Calculated properties

Formula & Space group & System & Method & Result \\
\hline
tetragonal caesium superoxide & I4/mmm & - & r²SCAN & DOS within ~0.4 eV of E_F 1.497 states/eV per atom \\
RhCo5Ni2 & Pmmn & neutral Co-on-Ni antisite, 32-atom cell & r²SCAN & DOS within ~0.4 eV of E_F 0.739 states/eV per atom; spin polarisation in the vicinity of the Fermi level -66.03 %; total spin moment m_s of the cell 47.42 μ_B; maximum local spin moment 2.022 μ_B \\
LuCo3B2 & P6/mmm & - & HSE06 & DOS within ~0.4 eV of E_F 0.250 states/eV per atom \\
GeSi7C7Sn & Cm & neutral antisite Si on the C sublattice (Si_C) (site 2 of 7), calculated in a cell of 48 atoms & HSE06 & DOS within ~0.4 eV of E_F 0.066 states/eV per atom \\
Co4PtAl5 & P4/mmm & - & r²SCAN & DOS within ~0.4 eV of E_F 0.368 states/eV per atom \\
Ti4NbNi3Ge4 & Pm & - & mBEEF & DOS within ~0.4 eV of E_F 0.679 states/eV per atom \\
elpasolite Rb2KNiF6 & - & Ba incorporated on the Rb sublattice (Ba_Rb), 1 of 8 replaced & AM05 & DOS within ~0.4 eV of E_F 0.465 states/eV per atom; spin polarisation in the vicinity of the Fermi level 18.98 %; total spin moment m_s of the cell 5.157 μ_B; maximum local spin moment 0.995 μ_B \\
CsUCuS3 & Cmcm & N incorporated on the S sublattice (N_S) (6-fold site), 1 of 18 replaced & PBEsol+SOC & DOS within ~0.4 eV of E_F 0.810 states/eV per atom; total spin moment m_s of the cell 8.663 μ_B; maximum local spin moment 1.623 μ_B; largest magnitude of the atomic orbital moment μ_L 2.285 μ_B \\
Ba2Ga3Si & P-6m2 & - & r²SCAN & DOS within ~0.4 eV of E_F 0.506 states/eV per atom \\
La3Ir3Ga2 & P21/m & neutral vacant Ir site (Va_Ir) (8-fold site), calculated in a cell of 32 atoms & r²SCAN & DOS within ~0.4 eV of E_F 0.650 states/eV per atom \\
triclinic IrBiO4 & #2 & neutral Ir-on-Bi antisite, cell size N_atoms = 36 & PBEsol & DOS within ~0.4 eV of E_F 0.533 states/eV per atom \\
TiTaMoRu & F-43m & Bi incorporated on the Ta sublattice (Bi_Ta), 1 of 8 replaced & SCAN+rVV10 & DOS within ~0.4 eV of E_F 0.717 states/eV per atom \\
HfTaS2Te2 & P3m1 & neutral S vacancy (next to 3 Ta), 24-atom cell & rev-vdW-DF2 & DOS within ~0.4 eV of E_F 0.382 states/eV per atom \\
Ca2Co3O5 & Cmmm & - & PBEsol & DOS within ~0.4 eV of E_F 0.783 states/eV per atom; spin polarisation in the vicinity of the Fermi level -68.33 %; maximum local spin moment 1.501 μ_B \\
lead palladium oxide & Imma & - & r²SCAN+rVV10 & DOS within ~0.4 eV of E_F 0.071 states/eV per atom \\
Ti2In & Cmcm & - & LDA & DOS within ~0.4 eV of E_F 1.155 states/eV per atom \\